Simulation summary

## hydroxylated α-Al2O3(0001), with 15.3 bridging OH per nm², reaction O-H* + TiI4 → O-TiI3* + HI (first ligand exchange), 1.37 nm² cell
r2SCAN+rVV10 results
change in the cell's outward dipole (after the step, with any gaseous product gone, from the surface before the step): -1.32 e Å

## clean GaN(11-20), reaction Si2H6(g) → SiH3* + SiH3* (dissociative adsorption; SiH3 goes to the N atom and SiH3 to the Ga atom) at two bonded surface atoms (bare Ga and bare N), 1.14 nm² cell
r2SCAN+rVV10 results
change in the cell's outward dipole (after the step, with any gaseous product gone, from the surface before the step): 0.06 e Å